DFT results

[rev-vdW-DF2] reaction Al(CH3)3* → Al(CH3)2* + CH3* on Al-terminated RuAl(100) precovered with 1.9 dmbd per nm², 1.61 nm² cell, dmbd: 2,3-dimethylbutadiene: TS Al···C distance (bond cleavage) = 3.60 Å, absolute value of the transition-state imaginary frequency, frozen slab = 182 cm^-1, total net Bader charge of the adsorbed species in the TS geometry = -0.40 e, zero-point vibrational energy correction to the forward reaction barrier = -0.06 eV